r2SCAN+rVV10 on rescaled PBEsol geometries gives the step along [010] on the (100) surface of Co (Fm-3m) (unreconstructed, one layer high, from the vicinal (401) surface with terraces 6.9 Å wide) (remark: this method missed its lab check) an E_step per period along the step of 632 meV and a step line energy of 180.4 meV/Å.
LDA on rescaled PBEsol geometries gives the type A step edge (close-packed, square-microfaceted) on the titanium-terminated (111) face of titanium mononitride (Fm-3m) (monolayer-high step from the (335) vicinal, 9.5 Å wide terraces, unreconstructed, second-lowest-energy termination (PBEsol, μ midway between pure-element limits), nitrogen-rich by 0.33 atoms per period vs crystal and terraces, least-coordinated Ti has 3 neighbours) (remark: the same calculation in r2SCAN+rVV10 missed its lab check; the unreconstructed terrace may be unstable against steps) a ledge energy per edge period with μ at the mean of its pure-element bounds of -411 meV, a step energy per unit length at chemical potentials midway between the pure-element limits of -138.9 meV/Å, a step formation energy per period in the Ti-rich limit (μ_Ti of pure Ti) of 315 meV and a step formation energy per period in the N-rich limit (μ_N of pure N) of -1137 meV.